gas-phase dissociation ZrCl3(OMe) → ZrCl2(OMe) + Cl
functional: CCSD(T)//ωB97X-D3(BJ)
remark: not checked against measurements
bond dissociation energy (BDE) at 0 K: 4.99 eV

cleavage of the GaCl–AsH3 bond in gas-phase GaCl(AsH3)
functional: B2GP-PLYP-D3(BJ)//ωB97X-D3(BJ)
remark: not checked against measurements
bond dissociation energy (BDE) at 0 K: 0.16 eV